Calculated properties

formula & symmetry & case & functional & remark & result \\
\hline
HF + Ge(OH)(GeH$_3$)$_2$(OGeH$_3$) reaction yielding GeH$_3$(OH) + GeF(OH)(GeH$_3$)$_2$ in water & - & purely implicit solvation in pure water, undissociated molecules at 1 M & LC-ωPBE-D3(BJ)/SMD//B3LYP-D4 & checked against only a few measurements; the continuum hydrates HF too weakly & reaction free energy at 25 °C -34.8 kJ/mol \\
ruthenium oxide (RuO$_2$) & No. 136 & interstitial sulfur (S$_{i}$), lowest-energy S interstitial, CN = 3 O, off-lattice displacement of host Ru, reference reaction: H$_2$S gives up S and forms H$_2$ & RPBE on rescaled r2SCAN geometries & not checked against measurements; run without spin, though r2SCAN would give the crystal moments & solution energy E$_{sol}$ excluding zero-point energy 3.95 eV; solution energy including r2SCAN zero-point energy 3.94 eV \\
the gas-phase ligand exchange IrH3F3 + SiH4 → IrH4F2 + SiH3F & - & - & r2SCAN-D4//ωB97X-D3(BJ) & not checked against measurements; DFT didn't confirm the whole path; a species has a lower, rearranged form; strong spin-orbit coupling is left out; a species is a high-lying quartet, not what would really form & ΔH≠ at T = 298 K, quartet spin surface, step 1 of 2, relative to separated reactants -26.7 kJ/mol \\
wurtzite Zn$_{0.67}$Mg$_{0.33}$O alloyed with Ca at 16.7% of the cation sites & - & stress-free, Zn$_{24}$Mg$_{16}$Ca$_8$O$_{48}$ SQS supercell, one configuration & DFT-PBEsol & not checked against measurements & unit-cell edge length a 3.344 Å; c lattice parameter 5.176 Å \\
bare Ta(110) & - & band of the bend of CH bonded to two C and two Ta (mixed with the C-C stretch of CH bonded to two C and two Ta; the 3rd highest in wavenumber of 9 such; one mode per cell) at the reacting site after the step RuCp2 → Ru(C5H5)* + C5H5*, 1.2 nm² cell & rev-vdW-DF2 & such values missed their lab check in r2SCAN+rVV10; the product may have lower forms & band position (harmonic approximation) 1134 cm^-1 \\
MoO$_2$Br$_2$* + SiI$_3$* → MoO$_2$Br* + SiBrI$_3$* on Si-terminated h-MoSi$_2$(10$\bar{1}$1) & - & - & RPBE//rev-vdW-DF2 & this method puts whole depositions too far uphill; the surface itself rearranges; an adsorbate has partly split & energy of reaction with all species adsorbed separately 0.25 eV \\
amorphous oxide of Ga and Zn in the atomic ratio 1:2 & - & O atom (bonded to 1 Ga and 2 Zn; 3.11 Å from the defect) at interstitial H (charge +1; as a hydroxyl; nearest metals Zn at 2.3 Å, Zn at 2.5 Å, Ga at 2.6 Å, Zn at 2.8 Å and Ga at 2.9 Å) & LAK on r2SCAN geometries & such values missed their lab check; a learned potential made the glass; includes a lasting rearrangement of the glass & electric quadrupole coupling constant C_Q of the O-17 nucleus 5.13 MHz \\
threefold-coordinated Si atom with one dangling bond and three Si neighbours, near the interface between Al$_2$O$_3$ and Si(001) & - & 0.9 Å into the Si from interface 1, the upper (001) face of Si against Al2O3, total charge +1, reaction: Si-H → bare Si + H in a nearby bond & DFT-HSE06 & one path at one site in one model; the products have a lower arrangement; this method missed its lab check & final-state total energy relative to the neutral passivated site plus a hole at the Si valence-band top 1.36 eV \\
4H-SiC & - & magnesium–oxygen complex (Mg$_{Si}$–O$_{i}$), 4H polytype, charge +1, spin 1/2, on the quasi-cubic site of Si, about C1 symmetry, nucleus: C with 3 Si at 1.82 to 1.83 Å and 1 Mg at 2.02 Å, 3.52 Å from the atom with the most spin & DFT-HSE06 & - & isotropic HFCC for ¹³C 8.21 MHz; ¹³C anisotropic hyperfine parameter b (A∥ = a + 2b) 8.29 MHz; site spin magnetisation (Voronoi-cell integration) 0.080 electrons; N$_s$↑ − N$_s$↓ in the atom's PAW sphere 0.003 electrons; atomic p spin population ρ$_p$ (PAW sphere) 0.046 electrons \\
an O vacancy with added 2 H near the interface of Si4O5N2 on Si(001) & - & 0.6 Å into the amorphous Si4O5N2 from interface 1 & TASK & one site in one model; shallow levels aren't counted & defect charge stable across the Si bandgap 0.00 e \\
intermetallic PtAl$_2$ & No. 225 & vacancy-mediated migration of indium, Al-substitutional, in a pair with V_Al, rich limits at Δμ$_i$ = 0 or zero vacancy formation energy, whichever is reached first, without other compounds & DFT-r2SCAN & this method missed its lab check; diffusion in real samples may be far faster & Q with thermal equilibrium vacancies (Pt-rich limit) 1.84 eV; Q with thermal equilibrium vacancies (Al-rich limit) 3.29 eV \\
the gas-phase protolysis GeH2I2 + HI → GeHI3 + H2 & - & - & CCSD(T)//ωB97X-D3(BJ) & - & ΔH$_{rxn}$ at 298 K -64.0 kJ/mol \\
bixbyite In2O3 & Ia-3 & Mg on In's site next to Mo on In's site, charge +1, spin 1/2, on the In site with 6 O at a mean 2.18 Å and the In site with 6 O at a mean 2.19 Å, about C1 symmetry, nucleus: O with 1 Mo at 1.94 Å and 3 In at 2.29 to 2.32 Å, 1.94 Å from the atom with the most spin & DFT-HSE06 & - & isotropic hyperfine parameter a for ¹⁷O -3.64 MHz; anisotropic ¹⁷O hyperfine coupling constant b (A∥ = a + 2b) -7.37 MHz; ¹⁷O quadrupole coupling constant 2.77 MHz; asymmetry of the EFG tensor 0.09; site spin magnetisation (Voronoi-cell integration) 0.047 electrons; atomic p spin population ρ$_p$ (PAW sphere) 0.020 electrons \\
O vacancy with added 2 H near the interface of amorphous Al2O3 on ZnO(11-20) & - & 0.5 Å deep in ZnO, measured from interface 1 & HISS & one site in one model; one charge is only metastable; the same calculation in HSE06 missed its lab check & +2/+1 trap level above the ZnO valence band edge 5.84 eV; +2/0 trap level above the ZnO valence band edge 3.66 eV \\
CoCl$_2$(10$\bar{1}$4) with a single extra CoCl$_2$ formula unit & - & reaction CoI2* → CoI2(g) at the added Co atom (originally bonded to 4 Cl), lateral cell area of 1.49 nm² & r2SCAN+rVV10 & not checked against measurements & etch product desorption energy 1.56 eV \\
gaseous RuF(CO)2 & - & name: dicarbonylfluororuthenium & binary-encounter-Bethe (BEB) theory on G0W0 levels//ωB97X-D3(BJ) & not checked against measurements & σ$_{max}$ (total electron-impact ionization) 12.6 Å²; incident electron energy at maximum ionization cross section 93 eV \\